First-principles data

Q: What does DFT (LDA) give for Ti5WMn4 (P4/mmm, #123) (at 4 GPa)?
A: The DOS within ~0.2 eV of E_F is 1.128 states/eV per atom.

Q: What does HISS give for Ca2Ir4InGe3 (P-4m2, #115) (uniaxial strain ∥ [001]: -3.6%, transverse dimensions constant) (remark: doubtful)?
A: The DOS within ~0.2 eV of E_F is 0.304 states/eV per atom.

Q: What does SOGGA give for Fe2PtAl3 (P4/mmm, #123)?
A: The DOS within ~0.2 eV of E_F is 0.726 states/eV per atom, the spin polarisation near the Fermi level is -44.28 % and the maximum local spin moment is 0.299 μB.

Q: What does DFT (PBEsol) give for Pd2In3 (P-3m1, #164) (ε_biax = -1.2% in the (0001) plane)?
A: The DOS within ~0.2 eV of E_F is 0.277 states/eV per atom and the direction-averaged in-plane stress σ_ip (positive for tension) is -2.490 GPa.

Task: estimate the rev-vdW-DF2+SOC result for ZrCo2Zn (Fm-3m).
Answer: DOS within ~0.2 eV of E_F 0.347 states/eV per atom

Q: What does rSCAN give for HfPdNiAl (P-6m2, #187)?
A: The DOS within ~0.2 eV of E_F is 0.561 states/eV per atom and the total-energy difference E − E_P-3m1 is 14.99 meV per atom.

Q: What does SCAN give for Ca3Cd2Ge4 (C2/m, #12)?
A: The DOS within ~0.2 eV of E_F is 0.187 states/eV per atom.

Task: estimate the r2SCAN+rVV10 result for Ga4SSeTe4 (R3m, #160) (in the Sb4SSeTe4 lattice).
Answer: DOS within ~0.2 eV of E_F 0.497 states/eV per atom

Task: estimate the LAK result for Ta6PdGa (Pm-3).
Answer: DOS within ~0.2 eV of E_F 1.263 states/eV per atom

Q: What does hybrid DFT (HSE06) give for Nb5W4Co (P4/mmm) (remark: not the ground state; doubtful)?
A: The DOS within ~0.2 eV of E_F is 0.508 states/eV per atom.

Q: What does DFT (LDA) give for fcc Ni (ε_biax = +1.5% in the (110) plane)?
A: The DOS within ~0.2 eV of E_F is 1.684 states/eV per atom, the mean Fermi velocity ⟨v_F⟩ is 2.812 10⁵ m/s, the spin polarisation near the Fermi level is -78.88 %, the maximum local spin moment is 0.609 μB, the magnetocrystalline anisotropy K per atom (K > 0 for an easy axis) is 0.027 meV per atom and the magnetocrystalline anisotropy constant K (K > 0 for an easy axis) is 0.423 MJ/m³.
Experimentally, unstrained Ni (cubic, Fm-3m) has a magnetic anisotropy constant of -0.0057 MJ/m³ (298 K, K1). Experimentally, unstrained Ni (fcc, Fm-3m) has an ordered moment of 0.6 μB (for Ni, 0 K, neutron diffraction).

Q: What does MS2 give for HfMoNb (P3m1, #156)?
A: The DOS within ~0.2 eV of E_F is 1.008 states/eV per atom and the mean Fermi velocity ⟨v_F⟩ is 3.918 10⁵ m/s.

Task: estimate the WC result for Mo3Ru2Ni (P-6m2).
Answer: DOS within ~0.2 eV of E_F 0.879 states/eV per atom

Task: estimate the DFT (LDA) result for NbS (P-6m2, #187) (ε_biax = +0.75% in the (0001) plane).
Answer: DOS within ~0.2 eV of E_F 0.586 states/eV per atom, mean Fermi velocity ⟨v_F⟩ 5.842 10⁵ m/s, strain energy E_s 1.600 meV per atom and direction-averaged in-plane stress σ_ip (positive for tension) 2.475 GPa

Task: estimate the DFT (LDA) result for NiFe3 (R-3m, #166).
Answer: DOS within ~0.2 eV of E_F 1.100 states/eV per atom, mean Fermi velocity ⟨v_F⟩ 2.832 10⁵ m/s, spin polarisation near the Fermi level -37.80 % and maximum local spin moment 2.408 μB

Task: estimate the DFT (r2SCAN) result for Ba2Ag2Zn4GaPb (C2, #5) (-2.4% strain applied along the [010] axis).
Answer: DOS within ~0.2 eV of E_F 0.403 states/eV per atom, strain energy E_s 1.675 meV per atom and σ (uniaxial, tension positive) -1.097 GPa

Task: estimate the DFT (PBEsol) result for Fe2Pd3Ni3 (Pm, #6) (ε_biax = -0.75% in the (001) plane).
Answer: DOS within ~0.2 eV of E_F 1.030 states/eV per atom, spin polarisation near the Fermi level -62.17 %, maximum local spin moment 2.737 μB, strain energy E_s 1.763 meV per atom and direction-averaged in-plane stress σ_ip (positive for tension) -2.976 GPa

Task: estimate the DFT (PBEsol) result for La2Pt (R-3m, #166).
Answer: DOS within ~0.2 eV of E_F 1.174 states/eV per atom and mean Fermi velocity ⟨v_F⟩ 3.558 10⁵ m/s

Q: What does AM05 give for Ti2InAl (P4/mmm) (+1.6% biaxial strain in the (100) plane)?
A: The DOS within ~0.2 eV of E_F is 0.855 states/eV per atom, the mean Fermi velocity ⟨v_F⟩ is 3.058 10⁵ m/s, the strain energy E_s is 5.993 meV per atom and the direction-averaged in-plane stress σ_ip (positive for tension) is 3.460 GPa.

Task: estimate the HSEsol result for LaNiAl (C2/m, #12).
Answer: DOS within ~0.2 eV of E_F 0.367 states/eV per atom

Q: What does DFT (r2SCAN) give for Sc6PtS2 (P-62m, #189)?
A: The DOS within ~0.2 eV of E_F is 1.040 states/eV per atom.

Q: What does PBEsol+SOC give for Fe3Pt2Ni (C2/m, #12) (at 9 GPa)?
A: The DOS within ~0.2 eV of E_F is 0.746 states/eV per atom, the maximum local spin moment is 2.690 μB and the maximum absolute local orbital moment is 0.058 μB.

Q: What does DFT (LDA) give for Zr3O (R-3c, #167)?
A: The DOS within ~0.2 eV of E_F is 0.465 states/eV per atom.

Q: What does r2SCAN-L give for Sc3Au2Al4 (C2/m, #12) (in the Sc3Au2Ga4 lattice)?
A: The DOS within ~0.2 eV of E_F is 0.527 states/eV per atom.

Q: What does rev-vdW-DF2 give for V2B (I4/mcm, #140)?
A: The DOS within ~0.2 eV of E_F is 0.630 states/eV per atom.

Task: estimate the HSE06+D3(BJ) result for Zr2TaS5Te (Cm, #8) (+1% (001) biaxial strain, out-of-plane dimension fixed).
Answer: DOS within ~0.2 eV of E_F 0.277 states/eV per atom, strain energy E_s 2.179 meV per atom and direction-averaged in-plane stress σ_ip (positive for tension) 1.606 GPa

Task: estimate the HSE12s result for Nb3Ru4In (R-3m, #166) (ε_biax = +0.75% in the (0001) plane).
Answer: DOS within ~0.2 eV of E_F 0.655 states/eV per atom, strain energy E_s 2.412 meV per atom and direction-averaged in-plane stress σ_ip (positive for tension) 3.187 GPa

Q: What does DFT (r2SCAN) give for AuAgCu2In2 (P3m1, #156)?
A: The DOS within ~0.2 eV of E_F is 0.222 states/eV per atom.

Task: estimate the r2SCAN+SOC result for SrPdAuAsSb (P4/nmm, #129).
Answer: DOS within ~0.2 eV of E_F 0.336 states/eV per atom

Task: estimate the DFT (LDA) result for AgCuBi (I4/mmm, #139) (uniaxial strain ∥ [100]: +2.4%, transverse dimensions constant).
Answer: DOS within ~0.2 eV of E_F 0.442 states/eV per atom, strain energy E_s 4.139 meV per atom and σ (uniaxial, tension positive) 2.830 GPa

Task: estimate the DFT (r2SCAN) result for Y5ScGa2O2 (Amm2, #38).
Answer: DOS within ~0.2 eV of E_F 0.691 states/eV per atom

Task: estimate the r2SCAN+D3(BJ) result for Sn3S2SeTe3 (R3).
Answer: DOS within ~0.2 eV of E_F 0.186 states/eV per atom